GGA-PBEsol gives Ag2O3 (Fdd2) a reciprocal of the direction-averaged inverse hole effective mass of 2.777 m_0.
WC predicts that lead zirconium titanium oxide (Pb3ZrTi2O9) (Cm) (biaxial ε∥ = +0.5%, (001) plane) has a reciprocal of the direction-averaged inverse hole effective mass of 0.537 m_0.
r2SCAN+rVV10 predicts that ordered Sn0.75Ge0.25Se (Pm) (biaxial ε∥ = +1%, (001) plane) has a reciprocal of the direction-averaged inverse hole effective mass of 0.330 m_0, a strain energy of 1.165 meV per atom and an average in-plane stress (tensile positive) of 0.762 GPa.
GGA-PBE gives magnesium zinc oxide (MgZn2O3) (P3m1) (biaxial ε∥ = -4.5%, (10-10) plane) a reciprocal of the direction-averaged inverse hole effective mass of 0.786 m_0, a strain energy of 27.40 meV per atom and an average in-plane stress (tensile positive) of -7.569 GPa.
r²SCAN predicts that AlYSi2O7 (C2) (remark: doubtful) has a reciprocal of the direction-averaged inverse hole effective mass of 2.696 m_0.
r²SCAN gives thortveitite-type manganese pyrovanadate (remark: doubtful) a reciprocal of the direction-averaged inverse hole effective mass of 0.657 m_0.
GGA-PBEsol gives K3SbO4 (I-43m) a reciprocal of the direction-averaged inverse hole effective mass of 3.760 m_0.
optB88-vdW predicts that an atomically thin sheet of ordered Hf0.5Zr0.5Si0.5Ge0.5Te4 has a reciprocal of the direction-averaged inverse hole effective mass of 0.220 m_0.
GGA-PBEsol gives chalcopyrite zinc silicon arsenide a reciprocal of the direction-averaged inverse hole effective mass of 0.145 m_0.
BLYP predicts that ordered Sr0.5Ca0.5TiO3 (I-42m) (biaxial ε∥ = -2.4%, (001) plane) has a reciprocal of the direction-averaged inverse hole effective mass of 1.028 m_0.
PBE+D3 predicts that rhombohedral lanthanum aluminate (R-3c) has a reciprocal of the direction-averaged inverse hole effective mass of 1.664 m_0.
PBE+D3(BJ) gives ordered TlAlS0.5Se1.5 (P3m1) (uniaxial [1-100] strain of -0.8%) (remark: doubtful) a reciprocal of the direction-averaged inverse hole effective mass of 0.620 m_0.